DFT results

| formula | symmetry | system | method | remark | surface energy σ [J/m²] | observed |
|---|---|---|---|---|---|---|
| Ti3AgTe6(11-20) slab | R-3, no. 148 | t_film = 9.8 Å | PET-OMAD-S (machine-learned potential) | - | 0.5 | - |
| SrZn2F6(010) slab | C2/m, no. 12 | t_film = 4.0 Å | DFT-r2SCAN | - | 0.5 | - |
| PdAsO4(110) slab | I4_1md, no. 109 | t_film = 9.2 Å | DFT-PBEsol | - | 0.4 | - |
| CdHg2Zn2Te5(100) slab | C2, no. 5 | t_film = 10.0 Å | PET-OMAD-S (machine-learned potential) | - | 0.4 | - |
| LaPdAuIn(11-20) slab | R3m, no. 160 | t_film = 4.7 Å | r²SCAN+SOC | doubtful: it includes the strain energy of another functional's geometry | 0.9 | - |
| Hf5RhSb2(101) slab | I4/mcm, no. 140 | t_film = 4.9 Å | DFT-HSE06 | doubtful: it includes the strain energy of another functional's geometry | 1.4 | - |
| Zr3Fe(100) slab | Cmcm, no. 63 | t_film = 8.1 Å | HSEsol | doubtful: it includes the strain energy of another functional's geometry | 1.4 | - |
| CaMg2Cu2(001) slab | C2/m, no. 12 | t_film = 10.0 Å | DFT-HSE06 | doubtful: it includes the strain energy of another functional's geometry | 0.9 | - |
| LaAsS | Pnma | (010) surface, 5.9 Å film | DFT-PBEsol | - | 1.3 | - |
| K3BiO4 | P-1 | (010) surface, 12.3 Å film | DFT-r2SCAN | doubtful: it includes the strain energy of another functional's geometry | 0.6 | - |
| HfNiGe | Pnma | (100) surface, 12.9 Å film | r²SCAN+rVV10 | doubtful: it includes the strain energy of another functional's geometry | 2.7 | - |
| MgHfPtZn(110) slab | F-43m, no. 216 | t_film = 6.8 Å | r²SCAN+D3(BJ)+SOC | doubtful: it includes the strain energy of another functional's geometry | 1.8 | - |
| ZnTe | P42/mnm | (100) surface, 7.4 Å film | DFT (LDA) | doubtful: it includes the strain energy of another functional's geometry | 0.2 | ZnTe (F-43m): surface energy = 0.56 J/m² ((110) face, fracture energy, fracture experiments) |
| Cs2NbCl4I2(100) slab | I4/mmm, no. 139 | t_film = 15.4 Å | DFT-PBEsol | - | 0.1 | - |
| CsSnF3 (cesium tin fluoride) | Pnma, no. 62 | (010) face, t_film = 6.8 Å | DFT-r2SCAN | doubtful: it includes the strain energy of another functional's geometry | 0.2 | - |
| AgNO3 (silver(I) nitrate) | P2_12_12, no. 18 | (001) face, t_film = 15.3 Å | DFT-HSE06 | - | 0.2 | - |